DFT results

Ca$_{2}$AuBi in Fm-3m, cubic, -2.25% biaxial strain in (001), no Poisson relaxation by r²SCAN → ΔE vs. the undeformed cell 10.72 meV/atom, average in-plane stress (σ$_{xx}$ + σ$_{yy}$)/2 (tensile > 0) -2.942 GPa
15R-ZnS in R3m, +1.6% biaxial strain in the (0001) plane, other dimensions held by PET-OMAD-S (machine-learned potential) → ΔE vs. the undeformed cell 5.267 meV/atom, average in-plane stress (σ$_{xx}$ + σ$_{yy}$)/2 (tensile > 0) 2.665 GPa
W$_{2}$Mo$_{2}$S$_{7}$Se in P3m1, trigonal, (0001) in-plane biaxial strain of -0.75% by r2SCAN+D3(BJ) → ΔE vs. the undeformed cell 1.904 meV/atom, average in-plane stress (σ$_{xx}$ + σ$_{yy}$)/2 (tensile > 0) -2.258 GPa
half-Heusler HfPtGe in F-43m, +1.6% biaxial strain in the (111) plane by r²SCAN → ΔE vs. the undeformed cell 8.923 meV/atom, average in-plane stress (σ$_{xx}$ + σ$_{yy}$)/2 (tensile > 0) 4.663 GPa
SnO (tin(II) oxide) in Pmn2$_{1}$, orthorhombic, strained +0.75% in shear between [100] and [010] by r2SCAN+rVV10 → ΔE vs. the undeformed cell 0.021 meV/atom, shear stress component 0.049 GPa
CdZn$_{3}$S$_{4}$ in Amm2, orthorhombic, (001) in-plane biaxial strain of -0.8% by r²SCAN → ΔE vs. the undeformed cell 0.667 meV/atom, average in-plane stress (σ$_{xx}$ + σ$_{yy}$)/2 (tensile > 0) -0.644 GPa
2H-molybdenum(IV) telluride, -1.5% axial strain in the [1-100] direction by rVV10 → ΔE vs. the undeformed cell 1.963 meV/atom, σ (uniaxial, tension positive) -1.592 GPa
Al$_{2}$PAs in R-3m, rhombohedral, +2.4% biaxial strain in (0001), no Poisson relaxation by GFN1-xTB (tight binding) → ΔE vs. the undeformed cell 11.22 meV/atom, average in-plane stress (σ$_{xx}$ + σ$_{yy}$)/2 (tensile > 0) 4.176 GPa
H2HgNCl in Pmma, -1% uniaxial strain along [010] by r2SCAN+rVV10 → ΔE vs. the undeformed cell 0.100 meV/atom, σ (uniaxial, tension positive) -0.170 GPa
Ba$_{2}$Cu$_{2}$Cd$_{2}$S$_{5}$ in C2/m, monoclinic, +2% uniaxial deformation along [001], cell otherwise fixed by PET-OMAD-S+D3(BJ) (machine-learned potential) → ΔE vs. the undeformed cell 2.210 meV/atom, σ (uniaxial, tension positive) 1.611 GPa
rhombohedral boron nitride, -3% axial strain in the [11-20] direction by rev-vdW-DF2 → ΔE vs. the undeformed cell 22.21 meV/atom, σ (uniaxial, tension positive) -27.14 GPa
BaCaNi in P2$_{1}$/m, monoclinic, -2% axial strain in the [100] direction by GAM → ΔE vs. the undeformed cell 1.106 meV/atom, σ (uniaxial, tension positive) -0.416 GPa
Ca$_{4}$Po$_{3}$Te in Pm-3m, cubic, +3.6% biaxial strain in (001), no Poisson relaxation by r²SCAN → ΔE vs. the undeformed cell 23.40 meV/atom, average in-plane stress (σ$_{xx}$ + σ$_{yy}$)/2 (tensile > 0) 2.739 GPa
CdHOBr in P6$_{3}$mc, hexagonal, +4.5% biaxial strain in (0001), no Poisson relaxation by vdW-DF2 → ΔE vs. the undeformed cell 20.91 meV/atom, average in-plane stress (σ$_{xx}$ + σ$_{yy}$)/2 (tensile > 0) 3.858 GPa
PbO2 in C2/m, +1% uniaxial strain along [010] by PET-OMat-S (machine-learned potential) → ΔE vs. the undeformed cell 0.671 meV/atom, σ (uniaxial, tension positive) 1.421 GPa
CsCl-type TiCo, (110) in-plane biaxial strain of +2% by MEAM (force field) → ΔE vs. the undeformed cell 10.82 meV/atom, average in-plane stress (σ$_{xx}$ + σ$_{yy}$)/2 (tensile > 0) 6.646 GPa
SrTe (strontium monotelluride) in P6$_{3}$/mmc, hexagonal, -2.4% axial strain in the [11-20] direction by r²SCAN → ΔE vs. the undeformed cell 3.332 meV/atom, σ (uniaxial, tension positive) -1.135 GPa
ZnMoN$_{2}$ in P6$_{3}$/mmc, hexagonal, (0001) in-plane biaxial strain of -0.5% by PBEsol → ΔE vs. the undeformed cell 1.272 meV/atom, average in-plane stress (σ$_{xx}$ + σ$_{yy}$)/2 (tensile > 0) -3.330 GPa
Pb5Se4Te in C2/m, +1.5% uniaxial strain along [001], other dimensions held by SevenNet-0 (machine-learned potential) → ΔE vs. the undeformed cell 1.197 meV/atom, σ (uniaxial, tension positive) 0.808 GPa
Si$_{7}$C in Pmm2, orthorhombic, -1.6% axial strain in the [100] direction by HSE06 → ΔE vs. the undeformed cell 2.201 meV/atom, σ (uniaxial, tension positive) -2.126 GPa
NbAs (niobium monoarsenide) in I4$_{1}$md, tetragonal, (100) in-plane biaxial strain of +1.2% by PET-MAD-S 1.6 (machine-learned potential) → ΔE vs. the undeformed cell 3.547 meV/atom, average in-plane stress (σ$_{xx}$ + σ$_{yy}$)/2 (tensile > 0) 2.615 GPa
Si4C3Ge in I-42m, -0.5% uniaxial strain along [110] by PET-OMat-S (machine-learned potential) → ΔE vs. the undeformed cell 0.316 meV/atom, σ (uniaxial, tension positive) -1.540 GPa
β-As2Te3 in R-3m, -3% uniaxial strain along [0001] by r2SCAN+D3(BJ) → ΔE vs. the undeformed cell 2.331 meV/atom, σ (uniaxial, tension positive) -0.915 GPa
GeSi$_{3}$ in P2/m, monoclinic, (010) in-plane biaxial strain of -1% by r2SCAN+rVV10 → ΔE vs. the undeformed cell 2.825 meV/atom, average in-plane stress (σ$_{xx}$ + σ$_{yy}$)/2 (tensile > 0) -2.216 GPa
GaAl4P5 in I-4, -0.8% biaxial strain in the (001) plane by r²SCAN → ΔE vs. the undeformed cell 1.203 meV/atom, average in-plane stress (σ$_{xx}$ + σ$_{yy}$)/2 (tensile > 0) -1.165 GPa
LiAuH$_{2}$ in R-3m, rhombohedral, -3% axial strain in the [0001] direction by r²SCAN → ΔE vs. the undeformed cell 3.045 meV/atom, σ (uniaxial, tension positive) -2.966 GPa
VCo$_{3}$Al$_{2}$ in P4/mmm, tetragonal, -2.4% axial strain in the [001] direction by PET-OMat-S (machine-learned potential) → ΔE vs. the undeformed cell 2.837 meV/atom, σ (uniaxial, tension positive) -3.227 GPa
Cd$_{3}$Zn$_{2}$S$_{4}$Se in R3m, rhombohedral, -1.5% uniaxial deformation along [11-20], cell otherwise fixed by r²SCAN → ΔE vs. the undeformed cell 1.542 meV/atom, σ (uniaxial, tension positive) -1.415 GPa
Cd₂MgSeSTe in Cm, +3% isotropic strain within the (001) plane by r²SCAN → ΔE vs. the undeformed cell 8.823 meV/atom, average in-plane stress (σ$_{xx}$ + σ$_{yy}$)/2 (tensile > 0) 1.623 GPa
RuAsP in Pmn2$_{1}$, orthorhombic, (001) in-plane biaxial strain of +2% by PBEsol → ΔE vs. the undeformed cell 15.35 meV/atom, average in-plane stress (σ$_{xx}$ + σ$_{yy}$)/2 (tensile > 0) 7.732 GPa
wurtzite ZnTe in P63mc, +1.5% biaxial strain in the (10-10) plane by bond-order (force field) → ΔE vs. the undeformed cell 3.359 meV/atom, average in-plane stress (σ$_{xx}$ + σ$_{yy}$)/2 (tensile > 0) 1.269 GPa
Sn$_{3}$SSe$_{5}$ in R3, rhombohedral, strained +1.2% in shear between [1-100] and [11-20] by rVV10 → ΔE vs. the undeformed cell 0.394 meV/atom, shear stress component 0.398 GPa